Calculated properties

single Ag_Rh defect on a site 4.5 Å under the stepped (211) surface of Rh by rev-vdW-DF2 (remark: this method missed its lab check on pure metals) -> E_f(Ag_Rh) with respect to solid Ag and Rh 1.15 eV
Cl in place of one N atom 0.8 Å below the N-terminated ε-TaN(10-11) surface, Cl displaced from the lattice site after relaxation by BEEF-vdW on rescaled rev-vdW-DF2 geometries (remark: the same calculation in rev-vdW-DF2 missed its lab check on pure metals; metastable, as the impurity lies lower away from the site) -> substitution energy (Cl taken from gaseous HCl minus ½ H2, N returned to gaseous NH3 minus 3/2 H2) -0.17 eV, segregation energy relative to the equivalent site 4.8 Å below the surface (negative if this site is favored) -5.97 eV
Ta in place of one Si atom in the top plane of the Si-terminated CoSi2(111) surface, Ta relaxes off the site by RPBE on rescaled rev-vdW-DF2 geometries (remark: the same calculation in rev-vdW-DF2 missed its lab check on pure metals; the thin clean slab is slightly more stable with its upper planes slid) -> E_f(Ta_Si) with respect to solid Ta and Si 0.70 eV, segregation energy relative to the equivalent site 6.1 Å below the surface (negative if this site is favored) 0.20 eV
W in place of one Rh atom 0.2 Å below the Al/Rh-terminated RhAl(110) surface by r2SCAN+rVV10 on rescaled rev-vdW-DF2 geometries (remark: the same calculation in rev-vdW-DF2 missed its lab check on pure metals) -> E_f(W_Rh) with respect to solid W and Rh 3.75 eV, segregation energy relative to the equivalent site 4.3 Å below the surface (negative if this site is favored) 0.03 eV
one Ag atom filling a monovacancy 4.4 Å beneath the W(110) surface by r2SCAN+rVV10 on rescaled rev-vdW-DF2 geometries (remark: the same calculation in rev-vdW-DF2 missed its lab check on pure metals) -> E_f(Ag_W) with respect to solid Ag and W 2.63 eV
Rh at an Cu site in a-Cu50Zr50, averaged over sites by PBEsol on r2SCAN geometries (remark: not checked against measurements; a learned potential made the glass) -> substitutional formation energy referenced to bulk Rh and bulk Cu -1.12 eV
Ti in place of one Al atom in the top plane of the Al-terminated Al3Ti(110) surface by RPBE on rescaled rev-vdW-DF2 geometries (remark: the same calculation in rev-vdW-DF2 missed its lab check on pure metals) -> E_f(Ti_Al) with respect to solid Ti and Al 1.05 eV, segregation energy relative to the equivalent site 5.4 Å below the surface (negative if this site is favored) 0.31 eV
single Ti-for-Si substitution 4.5 Å deep in the Mo/Si-terminated (110) slab of tetragonal MoSi2 by r2SCAN+rVV10 on rescaled rev-vdW-DF2 geometries (remark: the same calculation in rev-vdW-DF2 missed its lab check on pure metals) -> E_f(Ti_Si) with respect to solid Ti and Si 0.86 eV
Cl in place of one Ir atom in the top plane of the stepped Ir(211) surface, Cl relaxes off the site by BEEF-vdW on rescaled rev-vdW-DF2 geometries (remark: the same calculation in rev-vdW-DF2 missed its lab check on pure metals) -> incorporation energy of Cl in place of Ir (Cl supplied by gaseous HCl minus ½ H2, displaced atom going to crystalline Ir) -0.80 eV, segregation energy relative to the equivalent site 4.6 Å below the surface (negative if this site is favored) -5.84 eV
one F atom filling a monovacancy 2.1 Å beneath the Mo(110) surface, F displaced from the lattice site after relaxation by rev-vdW-DF2 (remark: this method missed its lab check on pure metals; metastable, as the impurity lies over 1 eV lower away from the site) -> incorporation energy of F in place of Mo (F supplied by gaseous HF minus ½ H2, displaced atom going to crystalline Mo) 3.62 eV, segregation energy relative to the equivalent site 4.4 Å below the surface (negative if this site is favored) -0.04 eV
single Sn-for-Mo substitution 1.5 Å under the terminating Si plane of Mo3Si(110), Sn displaced from the lattice site after relaxation by BEEF-vdW on rescaled rev-vdW-DF2 geometries (remark: the same calculation in rev-vdW-DF2 missed its lab check on pure metals) -> E_f(Sn_Mo) with μ_Sn from solid α-Sn and μ_Mo from solid Mo 1.30 eV, segregation energy relative to the equivalent site 4.1 Å below the surface (negative if this site is favored) -1.61 eV
single Si_Ru defect on a site 3.9 Å under the stepped (10-15) surface of Ru by RPBE on rescaled rev-vdW-DF2 geometries (remark: the same calculation in rev-vdW-DF2 missed its lab check on pure metals) -> E_f(Si_Ru) with respect to solid Si and Ru -0.45 eV
one molybdenum atom incorporated on the aluminum sublattice in the outermost plane of the aluminum-terminated (100) face of RuAl by RPBE on rescaled rev-vdW-DF2 geometries (remark: the same calculation in rev-vdW-DF2 missed its lab check on pure metals; magnetic, but relaxed without spin) -> E_f(Mo_Al) with respect to solid Mo and Al 2.04 eV, segregation energy relative to the equivalent site 5.8 Å below the surface (negative if this site is favored) 1.46 eV
O in place of one Si atom 3.1 Å below the Ni-terminated δ-Ni2Si(100) surface, axes b < a < c, O relaxes off the site by RPBE on rescaled rev-vdW-DF2 geometries (remark: the same calculation in rev-vdW-DF2 missed its lab check on pure metals; the clean slab may be magnetic) -> substitutional formation energy E_f (μ_O from gaseous H2O minus H2, μ_Si from bulk solid Si) 4.11 eV
substitutional Cl at the Ir site 4.4 Å below the Al/Ir-terminated IrAl(110) surface by BEEF-vdW on rescaled rev-vdW-DF2 geometries (remark: the same calculation in rev-vdW-DF2 missed its lab check on pure metals) -> incorporation energy of Cl in place of Ir (Cl supplied by gaseous HCl minus ½ H2, displaced atom going to crystalline Ir) 5.51 eV
Si in place of one Cu atom 3.5 Å below the Al-terminated θ-CuAl2(001) surface by BEEF-vdW on rescaled rev-vdW-DF2 geometries (remark: the same calculation in rev-vdW-DF2 missed its lab check on pure metals; run without spin, though it may be magnetic) -> E_f(Si_Cu) with respect to solid Si and Cu 0.94 eV